## LaCu3Pd4O12 [Im-3]
r2SCAN meta-GGA results
site-projected magnetic moment of Cu: 0.55 μ_B
site-projected magnetic moment of Pd: 0.15 μ_B
site-projected magnetic moment of O: 0.08 μ_B

## Li4FePo3O12 [P2]
r2SCAN meta-GGA results
E_hull: 122 meV/atom
E_coh: 3.87 eV per atom
theoretical density: 6.32 g/cc